Calculated properties

[PBE0-D3(BJ)//ωB97X-D3(BJ)] gas-phase reaction e + RhCl(PF3) → Rh(PF3) + Cl⁺ + 2e (remark: not checked against measurements; a ground state's spin is unsure): 0 K thermochemical limit for the reaction = 16.22 eV
[B2GP-PLYP-D3(BJ)//ωB97X-D3(BJ)] the gas-phase dissociative ionization e⁻ + GeCl3(StBu) → GeCl2(StBu)⁺ + Cl + 2 e⁻ (remark: not checked against measurements): 0 K thermochemical limit for the reaction = 11.05 eV
[B2GP-PLYP-D3(BJ)//ωB97X-D3(BJ)] reaction TaO(OH)2(g) + e⁻ → TaO(OH)⁺(g) + OH(g) + 2e⁻ (remark: not checked against measurements): 0 K thermochemical limit for the reaction = 13.04 eV
[CCSD(T)//ωB97X-D3(BJ)] gas-phase dissociative electron attachment e⁻ + SiH2(OtBu) → SiH(OtBu)⁻ + H (remark: not checked against measurements): 0 K thermochemical limit for the reaction = 1.96 eV